Computed values

At the HSE level, an Al atom (bonded to 4 O at 1.77 to 1.87 Å and 1 Al at 2.80 Å; 1.9 Å from the defect's centre; 3.8 Å into the amorphous Al2O3 from the interface) at an O vacancy (charge 0; 4.2 Å into the amorphous Al2O3 from the interface) in a stack of amorphous ZrO$_{2}$ film on amorphous Al$_{2}$O$_{3}$ (remark: one small model of the interface) shows an intrinsic-atomic-orbital (IAO) charge of Al (ground state) of 1.17 e.